Simulation summary

## Bi4Sb2Se3 (P-3m1, #164), using the Bi4As2Se3 cell parameters
DFT-LDA results
theoretical bandgap energy: 0.4 eV

## LaYFe2Ge2Si4 (Amm2, #38)
r2SCAN meta-GGA results
calculated density: 5.871 g/cm^3
mean NN distance: 2.399 angstrom
lattice parameter along the a axis: 5.849 angstrom
length of lattice vector b: 5.842 angstrom
c lattice constant: 9.885 angstrom
Fe-site bond length averaged over the 5 nearest neighbours: 2.253 angstrom